Calculated properties

[hybrid DFT (HSE06)] cubic Y2O3 in Ia-3, No. 206, V_{O}–N_{O} center, charge +2, spin 1/2, about C1 symmetry, nucleus: Y with 5 O at 2.22 to 2.34 Å and 1 N at 2.39 Å, 2.39 Å from the atom with the most spin (remark: the isotropic part lacks core polarization): ⁸⁹Y principal hyperfine coupling constant (smallest in magnitude) = 3.60 MHz, ⁸⁹Y hyperfine A-tensor eigenvalue of second-largest magnitude = 5.48 MHz, yttrium-89 principal hyperfine coupling of greatest magnitude = 5.64 MHz